DFT results

Ag2S (silver sulfide) [Cmcm], initially P21/c by DFT-r2SCAN → ρ_calc 6.711 g/cm³, average nearest-neighbor distance 2.443 Å, cell parameter a 4.744 Å, cell length b 6.991 Å, lattice parameter c 7.396 Å, shortest interatomic distance involving Ag 2.414 Å [experiment: Ag2S (acanthite, P21/c): density 7.3 g/cm³ (specific gravity)]